Computed values

compound	space group	case	theory	remark	result
AgGaP2Se5S	P1	-	MACE-MPA-0+D3(BJ) (machine-learned potential)	-	cell volume per atom 23 Å³ per atom
ScZrSi	P4/nmm	neutral Si vacancy, 24-atom cell, from the pure elements	r2SCAN+SOC	-	formation energy E_f 3.3 eV
V3Co7	C2/m	-	MACE-MPA-0 (machine-learned potential)	without LO-TO splitting	top zone-centre optical mode 262 cm^-1
LaPdNiGe2	P4/nmm	(100) surface, 6.3 Å film	GGA-PBEsol	-	theoretical VBM–CBM gap 0.0 eV
Al2IrZr	Cmcm, orthorhombic	-	r²SCAN	-	density ρ 8.233 g/cc; average nearest-neighbor distance ⟨d_NN⟩ 2.571 angstrom; a 4.163 angstrom; b lattice parameter 9.722 angstrom; c lattice constant 6.725 angstrom; avg. distance from Al to its 12 NNs 2.895 angstrom
ZrTi2N3	P-3m1	C substituting for N (site 2 of 4), 1 in 24	r²SCAN	-	D(E) averaged from about 0.4 eV below to about 0.4 eV above E_F 0.370 states/eV per atom
ordered In0.5Ga0.5P	P3m1, trigonal	(11-20)-oriented surface, 8.0-Å-thick slab	r2SCAN+D4	doubtful: it includes the strain energy of another functional's geometry	specific surface energy 0.7 J/m^2
Mn2SiTa	Fm-3m, cubic	(110)-oriented surface, 8.2-Å-thick slab	HISS	-	net magnetic moment μ 0.8 μB per atom
Au4CaIn2Mg	R-3m, rhombohedral	(11-20)-oriented surface, 9.5-Å-thick slab	r²SCAN	-	D(E) averaged from about 0.2 eV below to about 0.2 eV above E_F 0.338 states/eV per atom
Au2Ba4O8Sr	I4/mmm, tetragonal	Sr_{Ba}×, 30-atom host supercell	r2SCAN0	-	theoretical largest energy gap near the Fermi level 3.796 eV; theoretical highest occupied to lowest unoccupied eigenvalue gap 3.796 eV
As2Ga3In3N4	P3m1, trigonal	Si_{Ga} (site 2 of 3), 1 in every 9 substituted	r²SCAN	-	⟨d⟩ from the doped site to its 3 NNs 1.769 angstrom; per-atom volume change ΔV/V_0 -0.175 %
O7PV3	R3m, rhombohedral	(11-20)-oriented surface, 8.0-Å-thick slab	HSE	-	net magnetic moment μ 0.5 μB per atom
YNiP	P63/mmc	neutral C interstitial, 36-atom cell, from the pure elements	GGA-PBEsol	-	formation energy E_f 1.8 eV
Pt3SSe7Sn	P3m1, trigonal	O_{i}×, 48-atom supercell, elemental reference states	OFR2	doubtful: it includes the strain energy of another functional's geometry	formation energy E_f -0.5 eV
AuIrTi4	P4/mmm, tetragonal	-	r2SCAN-L	-	cell volume per atom 16 Å³ per atom
Rh3Sn	Pm-3m, cubic	(111)-oriented surface, 4.5-Å-thick slab	SCAN+rVV10	-	D(E) averaged from about 0.2 eV below to about 0.2 eV above E_F 1.005 states/eV per atom
Ru2Ta3W	-	(101) slab, slab thickness ca. 9 Å, Miller indices {310} in the underlying cubic lattice, Pt substitution at the outermost Ru positions	r²SCAN	-	theoretical VBM–CBM gap 0.0 eV
AlGeTa4	I422, tetragonal	(100)-oriented surface, 12.5-Å-thick slab	r2SCAN+D3(BJ)	-	D(E) averaged from about 0.2 eV below to about 0.2 eV above E_F 0.647 states/eV per atom
CoGaZr2	P21/m, monoclinic	(110)-oriented surface, 9.1-Å-thick slab	GGA-PBEsol	-	work function Φ 4.6 eV
CoNiRu	I4mm, tetragonal	-	r²SCAN	-	cell volume per atom 12 Å³ per atom
NbRuTa2	Fm-3m, cubic	(110)-oriented surface, 6.8-Å-thick slab	SevenNet-0 (machine-learned potential)	-	specific surface energy 2.3 J/m^2
MoTa	C2/m, monoclinic	(100)-oriented surface, 15.9-Å-thick slab	PET-MAD-S 1.6 (machine-learned potential)	-	specific surface energy 3.1 J/m^2
Co2Ga5La	Immm, orthorhombic	(010)-oriented surface, 17.1-Å-thick slab	HSE03	-	theoretical VBM–CBM gap 0.0 eV
Al2CuPd	P4/mmm, tetragonal	Co_{Cu}, 1 in every 8 substituted	GAM	doubtful: it includes the strain energy of another functional's geometry	substitution energy E_sub -0.4 eV